potassium tetrachloroferrate(III) (#14); MACE-MPA-0 (machine-learned potential); lowest Γ-point phonon frequency excluding acoustic modes (imaginary reported as negative) 16.44 cm⁻¹
ordered Cd₀.₈Zn₀.₂S₀.₈Te₀.₂ (#119); PET-OMat-S (machine-learned potential); lowest Γ-point phonon frequency excluding acoustic modes (imaginary reported as negative) 32.20 cm⁻¹
Cr₃Co (#63); MEAM (force field); lowest Γ-point phonon frequency excluding acoustic modes (imaginary reported as negative) 90.07 cm⁻¹
PtSnMoS₆ (#149); rVV10; lowest Γ-point phonon frequency excluding acoustic modes (imaginary reported as negative) -74.73 cm⁻¹
SrCu₃ (#194); DFT (PBEsol); lowest Γ-point phonon frequency excluding acoustic modes (imaginary reported as negative) 39.02 cm⁻¹
In₃PAs₂ (#44); SevenNet-0 (machine-learned potential); lowest Γ-point phonon frequency excluding acoustic modes (imaginary reported as negative) 57.18 cm⁻¹
HgAsP (#156); DFT (PBEsol); lowest Γ-point phonon frequency excluding acoustic modes (imaginary reported as negative) 14.04 cm⁻¹
InGa₂P₂Sb (#44); SevenNet-0 (machine-learned potential); lowest Γ-point phonon frequency excluding acoustic modes (imaginary reported as negative) 50.61 cm⁻¹
Sc₂Ni₂Si (#71); DFT (PBEsol); lowest Γ-point phonon frequency excluding acoustic modes (imaginary reported as negative) 163.4 cm⁻¹
zinc metatitanate (#36); DFT (PBEsol); lowest Γ-point phonon frequency excluding acoustic modes (imaginary reported as negative) 47.72 cm⁻¹
ordered In₀.₂Ga₀.₈P₀.₂Sb₀.₈ (#160); PET-OMat-S (machine-learned potential); lowest Γ-point phonon frequency excluding acoustic modes (imaginary reported as negative) 28.90 cm⁻¹
strontium hexafluorogermanate (#166); PET-MAD-S 1.6 (machine-learned potential); lowest Γ-point phonon frequency excluding acoustic modes (imaginary reported as negative) -63.24 cm⁻¹
Mn3Cu4Ge2 (P-62m); SevenNet-0 (machine-learned potential); lowest Γ-point phonon frequency excluding acoustic modes (imaginary reported as negative) 67.17 cm⁻¹
YTlSeTe (#187); PET-OMAD-S (machine-learned potential); lowest Γ-point phonon frequency excluding acoustic modes (imaginary reported as negative) 34.65 cm⁻¹
Ba4SiGe (R-3m); DFT (PBEsol); lowest Γ-point phonon frequency excluding acoustic modes (imaginary reported as negative) 46.53 cm⁻¹
Ta₂NiAl₃ (#194); DFT (PBEsol); lowest Γ-point phonon frequency excluding acoustic modes (imaginary reported as negative) 112.6 cm⁻¹
Ba₂Sn₃O₈ (#12); DFT (PBEsol); lowest Γ-point phonon frequency excluding acoustic modes (imaginary reported as negative) 92.70 cm⁻¹
CrRh₈ (#139); DFT (PBEsol); lowest Γ-point phonon frequency excluding acoustic modes (imaginary reported as negative) 140.6 cm⁻¹
SrNiSiN (#129); DFT (PBEsol); lowest Γ-point phonon frequency excluding acoustic modes (imaginary reported as negative) 109.4 cm⁻¹
Sr2La2O5 (Cmce); MACE-MPA-0 (machine-learned potential); lowest Γ-point phonon frequency excluding acoustic modes (imaginary reported as negative) 57.75 cm⁻¹
MgSc₃In₂ (#164); PET-OMAD-S (machine-learned potential); lowest Γ-point phonon frequency excluding acoustic modes (imaginary reported as negative) 56.97 cm⁻¹
AgCu₃ (#74); PET-OMat-S (machine-learned potential); lowest Γ-point phonon frequency excluding acoustic modes (imaginary reported as negative) 88.77 cm⁻¹
ordered In₀.₆Ga₀.₄As₀.₄Sb₀.₆ (#160); PET-OMat-S (machine-learned potential); lowest Γ-point phonon frequency excluding acoustic modes (imaginary reported as negative) 26.66 cm⁻¹
FeCo₃Ni₈ (#162); PET-OMat-S (machine-learned potential); lowest Γ-point phonon frequency excluding acoustic modes (imaginary reported as negative) 103.9 cm⁻¹